| compound | space group | case | theory | remark | result |
|---|---|---|---|---|---|
| hafnium disulphide | Pca2_1 | - | TASK | - | hole conductivity effective mass (directional harmonic mean) 0.412 m₀ |
| Ti6InGaN2 | P4/mmm | - | vdW-DF2 | - | formation energy from the elements -0.81 eV per atom |
| Ru2CoNiAl4 | P4mm | - | DFT-PBEsol | - | elastic stiffness coefficient c33 337.7 GPa; elastic stiffness coefficient c44 125.5 GPa; Poisson's ratio (Hill) 0.266; speed of sound (longitudinal, polycrystalline) 6.937 km s⁻¹; transverse acoustic velocity vT in polycrystalline form 3.916 km s⁻¹; Debye temperature from elastic constants 560.3 K |
| V4CoNi3Si4 | Pmm2 | - | DFT-HSE06 | - | density of states within about 0.4 eV of the Fermi energy 0.305 states/eV per atom |
| KAuCdSe2 | P2/c | - | DFT-PBEsol | - | effective mass of electrons 0.33 m₀ |
| Zr2IrRu3 | R-3m | - | DFT-HSE06 | - | computed energy gap 0.00 eV |
| Cu2ZrS3 | P2_1/m | - | r2SCAN+D3(BJ) | - | average volume per atom 18.9 Å³/atom |
| MnPt3 | P4/mmm | +0.8% equibiaxial strain in (001) | DFT-r2SCAN | doubtful | energy relative to the unstrained structure 1.828 meV/atom |
| WRu6Ti5 | Cmmm | - | DFT-PBEsol | - | lowest optical-branch frequency at the BZ center (negative for an imaginary mode) 121.9 cm⁻¹ |
| SrIr2B2 | Fddd | +3% equibiaxial strain in (001) | DFT-r2SCAN | - | longest B–neighbour distance in the first coordination sphere 2.184 Å; strain perpendicular to the (001) plane -3.024 % |
| Sr2HfFeO6 | Fm-3m | - | CHGNet 0.3.0 (machine-learned potential) | - | speed of sound (longitudinal, polycrystalline) 5.329 km s⁻¹; transverse acoustic velocity vT in polycrystalline form 2.716 km s⁻¹; Debye temperature from elastic constants 385.0 K |
| Cu3Au-type ZrIr3 | - | P = 2 GPa | SCAN | - | density of states within about 0.2 eV of the Fermi energy 0.614 states/eV per atom; ⟨vF⟩ 5.495 10⁵ m/s |